Computed values

Crystal; Space group; Theory; Result
GdLiFr₂I₆; #225; r²SCAN+rVV10; "hole effective density of states (Nv) at 300 K 2.5e+20 cm⁻³; E(VB) − E(VB−1) in the spin channel of the valence-band maximum 0.00 eV; energy separation between the spin-up and spin-down valence-band maxima 0.01 eV"
Ni5CuAl6; Cmmm; r2SCAN; "intensity reflection coefficient at 450 nm 51 %; intensity reflection coefficient at 550 nm 43 %; intensity reflection coefficient at 633 nm 29 %; intensity reflection coefficient at 650 nm 29 %"